| Crystal | Symmetry | Theory | Mean Bader atomic volume of yttrium [Å³] | Mean Bader atomic volume of zinc [Å³] |
|---|---|---|---|---|
| Y5 Zn2 | C2/c | DFT (r2SCAN) | 23.5 | 39.2 |